Computed values

According to RPBE, sigma-5 (210)[001] symmetric tilt grain boundary in fcc Al with Ti impurity (1 solute atom per 0.89 nm²) (remark: only its sign in r2SCAN was checked against measurements; may depend on the cell's size) has a ΔW_sep per solute atom (Rice-Wang), solute at the most stable site of either fracture surface, negative for embrittlement of 0.23 eV. At the r2SCAN meta-GGA level, interfacial Mg in the Mo(110)/N-TiN(111) coincidence interface (N-terminated TiN) (1 solute per 0.98 nm², 14:13 surface unit cell match, twist angle 0.8°, TiN strain 0.2% and -2.7%) (remark: this method missed its lab check; an idealized interface, with no sites tried inside the TiN; the fracture surfaces are metastable) shows a Rice-Wang embrittlement energy per solute atom, signed negative for embrittlers and positive for cohesion enhancers, solute ending up on the Mo fracture surface of -0.69 eV and a work of separation with solute minus that without, per area (solute on the Mo side of the fracture) of -0.11 J/m². According to DFT (PBEsol), In at the (11-21)[1-100] symmetric tilt grain boundary in hcp Ru (one solute atom per 0.84 nm²) (remark: only its sign in r2SCAN was checked against measurements) has a solute-induced change in the work of separation per solute atom in the Rice-Wang model, solute staying where cleavage leaves it (negative = embrittling) of -1.96 eV. According to DFT (PBEsol), C_Si at the NiSi2(111) (Si-terminated)/TaN(0001) (WC-type, Ta-terminated) coincidence interface (1 solute per 0.88 nm², 7:12 surface unit cell match, twist angle 10.9°, TaN strain -1% and -1%) (remark: the same calculation in r2SCAN missed its lab check; an idealized interface, with no sites tried inside the TaN; the conductor would break within itself first) has a Rice-Wang change in work of separation per solute atom, solute on the NiSi2 fracture surface (negative if embrittling) of 1.83 eV. At the r2SCAN meta-GGA level, Pd at the Ir Σ11 (113) symmetric tilt GB with [1-10] tilt axis (fcc) (1 solute atom per 0.86 nm²) (remark: only its sign was checked against measurements) shows a ΔW_sep per solute atom (Rice-Wang), solute at the most stable site of either fracture surface, negative for embrittlement of -0.75 eV and a work of separation with solute minus that without, per area (solute at the most stable site of either fracture surface) of -0.14 J/m². At the RPBE level, zinc at the Σ13 (510)[001] symmetric tilt boundary of face-centered cubic Cu (1 solute atom per 0.98 nm²) (remark: only its sign in r2SCAN was checked against measurements) shows a ΔW_sep per solute atom (Rice-Wang), solute at the most stable site of either fracture surface, negative for embrittlement of -0.08 eV. According to RPBE, Rh-site Ti at the coincidence interface of RhAl(110) on O-terminated α-quartz SiO2(0001) (1 solute per 1.25 nm², 10:6 surface unit cell match, twist angle 0°, SiO2 strain 0.9% and -1.1%) (remark: the same calculation in r2SCAN missed its lab check; an idealized interface, with no sites tried inside the SiO2; the partner has distorted; the conductor would break within itself first; the fracture surfaces are metastable; the bare oxygen-rich face may have a lower form) has a Rice-Wang change in work of separation per solute atom, solute on the RhAl fracture surface (negative if embrittling) of 0.98 eV.